First-principles data

With LAK on r²SCAN geometries, we obtain for an O atom (bonded to 3 In and 1 Ga; 2.75 Å from the defect) at an O vacancy (charge 0; the missing O was bonded to 2 In and 2 Zn; nearest metals Zn at 1.7 Å, In at 1.9 Å, In at 2.1 Å, Zn at 2.6 Å and Zn at 3.2 Å) in amorphous InGaZnO4 quenched at 270 K/ps (remark: such values missed their lab check; a learned potential made the glass) a ¹⁷O quadrupole coupling C_Q (eQV_zz/h) of -2.85 MHz.